At the MS0 level, neutral V_Pt (site 3 of 4) in Nb2CrPt9 (P4/mmm, No. 123) (24-atom cell, from the pure elements) (remark: doubtful: it includes the strain energy of another functional's geometry) shows a formation enthalpy of 2.3 eV.

At the PET-OMAD-S (machine-learned potential) level, neutral Sn_i in Rh4Sn3Sb (Pm, No. 6) (32-atom cell, from the pure elements) (remark: doubtful: a label or description may not fit the structure that was computed) shows a formation enthalpy of 2.7 eV.

At the PBEsol level, neutral Ga_Ba in BaGa (P6_3/mmc, No. 194) (24-atom cell, Ba-rich) (remark: doubtful) shows a formation enthalpy of 0.7 eV.

According to HSE06, a neutral Si vacancy in MoIrSi (Pnma) (24-atom cell, from the pure elements) (remark: doubtful: it includes the strain energy of another functional's geometry) has a formation enthalpy of 3.5 eV.

At the r2SCAN+D3(BJ)-ATM+SOC level, a neutral Nb-on-Ta antisite (site 2 of 2) in Ta3Nb5P8 (P1) (32-atom cell, from the pure elements) (remark: doubtful: it includes the strain energy of another functional's geometry) shows a formation enthalpy of -0.2 eV.

At the TM level, neutral La_i in LaPd4Al (Cmmm, No. 65) (36-atom cell, from the pure elements) (remark: doubtful: it includes the strain energy of another functional's geometry) shows a formation enthalpy of 1.6 eV.

At the HSE06 level, a neutral P-on-In antisite (site 2 of 2) in In3AlP2As2 (C2) (32-atom cell, from the pure elements) (remark: doubtful: it includes the strain energy of another functional's geometry) shows a formation enthalpy of 2.8 eV.

According to LDA, neutral C_i in Ca9Bi3N2 (P-3m1, No. 164) (28-atom cell, from the pure elements) has a formation enthalpy of -0.1 eV.

According to PBEsol, a neutral Hg-on-Zn antisite (next to 3 S and 1 Te) in HgZn3STe3 (P3m1) (32-atom cell, from the pure elements) has a formation enthalpy of 0.5 eV.

According to r2SCAN+SOC, a neutral C vacancy (site 2 of 4) in Si7C4Ge3 (P1) (28-atom cell, from the pure elements) (remark: doubtful: it includes the strain energy of another functional's geometry) has a formation enthalpy of 1.4 eV.

At the HSE06 level, a neutral N vacancy (site 3 of 4) in Zr8CN7 (P4/mmm) (32-atom cell, from the pure elements) (remark: doubtful: it includes the strain energy of another functional's geometry) shows a formation enthalpy of 3.4 eV.

At the BLYP level, neutral O_i in HfNb2IrO8 (Cmmm, No. 65) (24-atom cell, from the pure elements) (remark: doubtful: it includes the strain energy of another functional's geometry) shows a formation enthalpy of 0.3 eV.

According to r2SCAN, neutral V_Mg in MgZn3Se4 (P-43m, No. 215) (32-atom cell, from the pure elements) has a formation enthalpy of 5.1 eV.

According to r2SCAN, neutral V_Sn (site 2 of 3) in Mg4Pd2Sn5 (P2/m, No. 10) (33-atom cell, from the pure elements) (remark: doubtful) has a formation enthalpy of 0.5 eV.

At the MACE-MPA-0 (machine-learned potential) level, a neutral Sb vacancy (site 3 of 4) in Al7As3Sb4 (R3m) (42-atom cell, from the pure elements) (remark: doubtful) shows a formation enthalpy of 2.4 eV.

According to r2SCAN+D3(BJ)-ATM+SOC, neutral Bi_Pd in SrPd4Bi2 (I4/mcm, No. 140) (28-atom cell, from the pure elements) (remark: doubtful: it includes the strain energy of another functional's geometry) has a formation enthalpy of 1.1 eV.

At the HSE06 level, a neutral As vacancy (next to 2 Nb, 3 P and 1 Ta) in Ta2Nb2As5P3 (Cm) (36-atom cell, from the pure elements) shows a formation enthalpy of 3.4 eV.

At the r2SCAN level, neutral V_K in RbKMgH4 (I4mm, No. 107) (63-atom cell, from the pure elements) shows a formation enthalpy of 3.5 eV.

At the LDA level, neutral V_Cu (next to 3 Ag and 9 Cu) in Ag3Cu2Al3 (P3m1, No. 156) (32-atom cell, from the pure elements) (remark: doubtful: it includes the strain energy of another functional's geometry) shows a formation enthalpy of 1.2 eV.

At the r2SCAN level, neutral V_N in Mg2Sc6N (Fm-3m, No. 225) (36-atom cell, from the pure elements) shows a formation enthalpy of 4.9 eV.

According to PBEsol, a neutral Fe vacancy in FeAlF6 (P-31c) (48-atom cell, from the pure elements) (remark: doubtful: this method may have relaxed the cell to another structure than the given one) has a formation enthalpy of 11.0 eV.

At the r2SCAN+D3(BJ) level, a neutral Cu vacancy (site 1 of 2) in Cu2InAlS2Se2 (C2) (32-atom cell, from the pure elements) shows a formation enthalpy of 0.6 eV.

At the WC level, neutral V_Pt in TiPtAl (P6_3/mmc, No. 194) (36-atom cell, from the pure elements) (remark: doubtful: it includes the strain energy of another functional's geometry) shows a formation enthalpy of 3.2 eV.

According to r2SCAN, neutral Mo_Hf in HfMoSb4 (Cm, No. 8) (48-atom cell, from the pure elements) has a formation enthalpy of 1.7 eV.